DFT results

Within r2SCAN meta-GGA, CuZrF6 (C2/m) is found to have a distance to the next valence band of its spin of 0.85 eV.
NiCl2F2 (P4/mbm) was studied in r2SCAN+U+rVV10, where its distance to the next valence band of its spin equals 0.52 eV.
KLiPuSe3 (Cmcm) was studied in r2SCAN+rVV10, where its distance to the next valence band of its spin equals 0.00 eV.
Within r2SCAN meta-GGA, CaCuCrSe3 (P2_1/m) is found to have a distance to the next valence band of its spin of 0.02 eV.
C3H5Cl3MnN2 (C2/c) was studied in r2SCAN+rVV10, where its distance to the next valence band of its spin equals 0.00 eV.
BaLa2Cr2O7 (I4/mmm) was studied in r2SCAN+U, where its distance to the next valence band of its spin equals 0.00 eV.
Within r2SCAN+U, VSF3 (P2_1/c) is found to have a distance to the next valence band of its spin of 0.00 eV.
CaIrCl6 (C2/m) was studied in r2SCAN+rVV10, where its distance to the next valence band of its spin equals 0.06 eV.
Ba2MnSi2O7 (C2/c) was studied in r2SCAN+U, where its distance to the next valence band of its spin equals 0.17 eV.
Sr4Ti3VO12 (I4/mmm) was studied in r2SCAN+U, where its distance to the next valence band of its spin equals 1.03 eV.
Within r2SCAN+U, Ca2TiMoO6 (P-1) is found to have a distance to the next valence band of its spin of 0.01 eV.
Within r2SCAN+U, cubic perovskite AgNiF3 (Pm-3m) is found to have a distance to the next valence band of its spin of 0.00 eV.
RbPuBr5 (C2/c) was studied in r2SCAN+rVV10, where its distance to the next valence band of its spin equals 0.00 eV.
Within r2SCAN meta-GGA, AcNiPuS4 (P-1) is found to have a distance to the next valence band of its spin of 0.16 eV.
Within r2SCAN meta-GGA, Gd6PoO12 (R-3) is found to have a distance to the next valence band of its spin of 0.02 eV.
Within r2SCAN+rVV10, Rb2BeMnS4 (Fddd) is found to have a distance to the next valence band of its spin of 0.00 eV.
CdFeCl14 (P1) was studied in r2SCAN+rVV10, where its distance to the next valence band of its spin equals 0.02 eV.
CsTlNpSe3 (P2_1/m) was studied in r2SCAN+rVV10, where its distance to the next valence band of its spin equals 0.08 eV.
Within r2SCAN+U, ZnV2O4 (Cm) is found to have a distance to the next valence band of its spin of 0.15 eV.
K2PbPuTe4 (P2/m) was studied in r2SCAN+rVV10, where its distance to the next valence band of its spin equals 0.00 eV.
CsBeUS4 (P2_1/m) was studied in r2SCAN+rVV10, where its distance to the next valence band of its spin equals 0.09 eV.
Ag2HgTcF8 (P2/m) was studied in r2SCAN meta-GGA, where its distance to the next valence band of its spin equals 0.11 eV.
TlMnSbCl6 (P312) was studied in r2SCAN+U+rVV10, where its distance to the next valence band of its spin equals 0.15 eV.
Within r2SCAN meta-GGA, RbK(O2)3 (C2/m) is found to have a distance to the next valence band of its spin of 0.51 eV.
Rb3Sr2UTe6 (C2/m) was studied in r2SCAN+rVV10, where its distance to the next valence band of its spin equals 0.00 eV.
Within r2SCAN+U, Mg14ZnMnO16 (P4/mmm) is found to have a distance to the next valence band of its spin of 0.12 eV.
Within r2SCAN+U, Mg30MnVO32 (P4/mmm) is found to have a distance to the next valence band of its spin of 0.00 eV and a distance to the valence top of the other spin of 1.02 eV.
La2FeInO6 (P2_1/c) was studied in r2SCAN+U, where its distance to the next valence band of its spin equals 0.16 eV.
SrCa2IrO5 (Immm) was studied in r2SCAN meta-GGA, where its distance to the next valence band of its spin equals 0.08 eV.
Ca2Ag3Cl8 (C2/m) was studied in r2SCAN+rVV10, where its distance to the next valence band of its spin equals 0.00 eV.
Within r2SCAN+rVV10, (NH4)2ReF6 (P-3m1) is found to have a distance to the next valence band of its spin of 0.00 eV.
BiSc2OsO8 (Cmmm) was studied in r2SCAN meta-GGA, where its distance to the next valence band of its spin equals 0.17 eV.